Q: What does PBEsol+D3 give for As substituting for Se (site 5 of 6) in Cd3Hg2ZnSe6 in Pm (1 in 12) (remark: doubtful)?
A: The total spin magnetic moment of the cell is 0.146 μB and the maximum atom-resolved spin moment is 0.047 μB.